Simulation summary

1. orthorhombic tridymite (silica) (#20), biaxially strained by +2% in the (100) plane, cell otherwise fixed: non-SCC DFTB (tight binding) total energy per atom referenced to zero strain 3.730 meV per atom, half-trace of the in-plane stress tensor (compression negative) 2.147 GPa
2. Mo8Al3B (P422): MS1 ΔEf 0.0 eV/atom